bare RuAl(110), ordered monolayer of the phosphonic acid C7H9O3P (R-PO(OH)2 → RPO3H* + ½ H2, R = benzyl), 3.99 molecules per nm², 2 per cell; rev-vdW-DF2 (remark: this kind of calculation missed its lab check; r2SCAN+rVV10's magnetism here may be an artefact; such changes were mostly too negative); ΔWF upon coating -1.41 eV
Hf₀.₅Zr₀.₅O₂ in the tetragonal P42/nmc structure with Ho replacing 18.8% of the cations, charge-balanced by vacancies on 4.69% of the O sites, stress-free, one quasi-random Hf13Zr13Ho6O61 cell; HSE (remark: not checked against measurements; the tetragonal cell is distorted, and is tetragonal only on average; nearer to cubic than to tetragonal; 4f levels left out); computed band gap (counting any defect levels) 5.60 eV
GaN, Pb substitutional on Ga (PbGa), charge -1, atom: N with 3 Ga at 1.89 Å and 1 Pb at 2.41 Å, 2.4 Å from the defect; r2SCAN ΔSCF (remark: such values missed their lab check); N 1s XPS chemical shift relative to the defect-free host -1.58 eV; initial-state component of the nitrogen 1s XPS chemical shift, referenced to the defect-free host -1.33 eV; final-state term of the N 1s CLS (referenced to the defect-free bulk) -0.25 eV
CH₃NC(CH₃)NCH₂* on Co/Si-terminated CoSi₂(110); rev-vdW-DF2; vibrational zero-point energy change accompanying adsorption 0.1 eV; Bader net charge Q_ads -1.24 e; Δφ on adsorption at 1.21 nm² per adsorbate -1.06 eV; highest harmonic vibrational frequency of the adsorbate 3065 1/cm
hydroxylated m-HfO₂(-111) termination (per nm²: 2.3 terminal OH, 2.3 μ-OH, 2.3 H₂O), surface Hf atom (bonded to 6 O, and to O of the adsorbate; 2.0 Å below the adsorbate-free surface's top heavy atom) beside intact adsorbed iPrOH, coverage 0.76 per nm²; r2SCAN on r2SCAN+rVV10 geometries; net Bader charge of the hafnium atom in the ground state 2.67 e; Bader charge on Hf in the core-hole state, including the charge of the hole 2.82 e
Rh(acac)3* → Rh(acac)2* + acac* on O-precovered Rh(211) (5.6 O/nm²), 1.78 nm² cell, acac: acetylacetonate; optB88-vdW//rev-vdW-DF2 (remark: the same calculation in rev-vdW-DF2 missed its lab check on clean surfaces' barriers; DFT didn't follow the whole path); Ea from the adsorbed reactant 1.05 eV
a-InZnO (In:Zn = 1:5), O atom (bonded to 1 In and 3 Zn at 1.93 to 2.43 Å), defect-free, quenched sample 4; r2SCAN with semicore states (remark: such values missed their lab check; a learned potential made the glass); ¹⁷O quadrupole coupling constant (C_Q) 2.56 MHz
hydroxylated α-cristobalite SiO₂(101) (single silanols, 4.9 OH/nm²), reaction O-BCl2* + H2O2 → O-BCl(OOH)* + HCl (co-reactant's ligand exchange; following O-H* + BCl3 → O-BCl2* + HCl; the grafted B is bonded to one O of the surface), 1.63 nm² cell; HSE06-D3(BJ)//r2SCAN+rVV10 (remark: not checked against measurements); energy change on reactant adsorption (adsorbed minus separated) -0.79 eV; energy of reaction ΔEr (reactants and products both separated) -0.37 eV; final-state energy with the by-product desorbed, referenced to the isolated reactants (best site found) -0.66 eV; relative energy of the adsorbed product state before desorption (separated reactants = 0) -0.87 eV; desorption energy of the gas-phase product 0.49 eV
H-terminated Ge(001)-(2×1) except at the reaction site, reaction GeH3SiH3(g) → GeH3* + SiH3* (dissociative adsorption) at the two atoms of one dimer (bare Ge and bare Ge), 2.56 nm² cell; r2SCAN+rVV10; R(Ge-Ge) in the transition-state geometry, new bond 2.82 Å; transition-state interatomic distance of the Si–Ge bond made in the reaction 3.38 Å; TS bond length of the Ge–Si bond that is cleaved 2.57 Å; lower bound on the TS imaginary frequency 105 1/cm
OH overlayer on Al-terminated D023-ZrAl₃(110), 1.47 nm² cell; rev-vdW-DF2 (remark: not checked against measurements; lies above a mixture of thinner and denser layers in rev-vdW-DF2); average formation energy per adsorbed species at 4.1 per square nanometre, relative to H₂O and H₂ in the gas phase -1.52 eV
polar orthorhombic (Pca21) ZrO₂ with Y on 6.25% of the cation sites and H on 3.12% of the anion sites, stress-free, one quasi-random Zr30Y2O62H2 cell, uniform polarization reversal with the polar and spacer layers swapping roles; r2SCAN+rVV10 (remark: not checked against measurements); energy difference between the reversed and initial states at fixed dopant positions 24.2 meV per formula unit; spontaneous polarisation along c, taken as half the switched charge 50.4 μC cm⁻²
amorphous In-Ga oxide (In:Ga = 1:5), O atom (bonded to 1 In and 2 Ga at 1.86 to 2.13 Å), defect-free, quenched sample 3; LAK on r2SCAN geometries (remark: such values missed their lab check; a learned potential made the glass); ¹⁷O quadrupole coupling constant (C_Q) 5.40 MHz